r²SCAN predicts that Au_Hg in SnHgNa₂ (space group F4̄3m) (1 of 8 replaced) has an average DOS within approximately ±0.4 eV of the Fermi level of 0.128 states/eV per atom. GGA-PBEsol predicts that Ta_Nb in NbHfCN (space group R3m) (1 of 7 replaced) has an average DOS within approximately ±0.4 eV of the Fermi level of 0.306 states/eV per atom. GFN1-xTB (tight binding) gives SiGe (space group Iba2) an average DOS within approximately ±0.4 eV of the Fermi level of 0.156 states/eV per atom. GGA-PBE predicts that Ir₃CoSi₄ (space group Pm) has an average DOS within approximately ±0.4 eV of the Fermi level of 0.367 states/eV per atom. GGA-PBEsol gives WRuO₅ (space group Amm2) an average DOS within approximately ±0.4 eV of the Fermi level of 0.258 states/eV per atom. GGA-PBEsol gives V_O⁰ in 2H-CoBaO₃ (30-site supercell) an average DOS within approximately ±0.4 eV of the Fermi level of 0.467 states/eV per atom, a spin polarization near EF of -65.42 %, a total spin moment ms of the cell of 6.001 Bohr magnetons and a largest on-site spin moment of 0.918 Bohr magnetons. GGA-PBE predicts that TaSi₃C₄ (space group P3m1) has an average DOS within approximately ±0.4 eV of the Fermi level of 0.279 states/eV per atom. GGA-PBE gives In₆PAs₃Sb₂ (space group P3m1) an average DOS within approximately ±0.4 eV of the Fermi level of 0.495 states/eV per atom.